First-principles data

We ran PET-OMAD-S (machine-learned potential) on ordered Cu2Si0.75Ge0.25 (I4mm) and found that its volume is 12.7 Å3/atom. When Sn4Ir4In2Ca (I-42m) is calculated with SevenNet-l3i5 (machine-learned potential), the incompressibility is 101 GPa. We ran r2SCAN meta-GGA on the (101) surface plane of Cu4RuY5 (P4/mmm) (10.0 Å thin film) and found that its surface formation energy is 1.52 J m⁻². We ran HSE06 hybrid DFT on Pt5PbSi (P4/mmm) and found that its electronic DOS in a window of about ±0.4 eV centered on the Fermi energy is 0.139 states/eV per atom. When the (010) surface of In2GaP2Sb (Imm2) (12.5 Å film) is calculated with vdW-DF-C09, the VBM depth below vacuum is 4.52 eV. When Ca6Li2NaN3Se3 (C2/m) is calculated with r2SCAN meta-GGA, the mean interatomic distance between lithium and its 2 nearest neighbouring atoms is 1.992 angstrom and the mean interatomic distance between sodium and its 2 nearest neighbouring atoms is 2.312 angstrom. We ran optB88-vdW on the neutral V_Sr defect in CuRuSrO5 (C2/c) (cell size N_atoms = 32) and found that its electronic DOS in a window of about ±0.4 eV centered on the Fermi energy is 0.606 states/eV per atom. We ran r2SCAN meta-GGA on the (11-20) surface plane of CuPt-ordered In0.5Ga0.5Sb (4.5 Å thin film) and found that its surface formation energy is 0.39 J m⁻². When a neutral Na vacancy in CsNaPb2Br6 (R3) (40-atom cell, from the pure elements) is calculated with DFT (PBEsol), the energy of formation is 3.44 eV. We ran MGGAC on BaMg6Ag4 (P-6m2) and found that its electronic DOS in a window of about ±0.4 eV centered on the Fermi energy is 0.521 states/eV per atom. We ran optB88-vdW on the Sb_Ge defect in ordered Ge0.125Si0.875 (P-4m2) (1 in every 4 substituted) (remark: doubtful: it includes the strain energy of another functional's geometry) and found that its substitution energy is 1.13 eV. When a neutral Zr vacancy in Sc4ZrCu5 (P4/mmm) (40-atom cell, from the pure elements) is calculated with PET-OMat-S (machine-learned potential), the energy of formation is 1.90 eV.